Crystal & System & Theory & Si-H bond length within the adsorbate [Å] & Si-Cl bond length within the adsorbate [Å] \\
\hline
SiH3Cl adsorbed on Si-terminated IrSi(011) (axes b < a < c) precovered with 4.4 PF3 per nm² & 1.57 nm² cell & rev-vdW-DF2 & 1.49 & 2.07 \\